Ta<sub>2</sub>Mo<sub>2</sub>SeTe<sub>7</sub> [Pm, no. 6], +2.25% biaxial strain parallel to (001), zero out-of-plane strain / r²SCAN+rVV10 / mean nearest-neighbour (NN) spacing: 2.735 Å / d<sub>min</sub>(Te–first shell): 2.697 Å / longest Te bond length in the first coordination shell: 2.912 Å
NiPd [P-3m1, no. 164] / PBE / cell length a: 2.680 Å / cell parameter along the c axis: 12.84 Å / mass per unit volume: 10.29 g/cm³ / mean nearest-neighbour (NN) spacing: 2.555 Å / d<sub>min</sub>(Pd–first shell): 2.631 Å / longest Pd bond length in the first coordination shell: 2.837 Å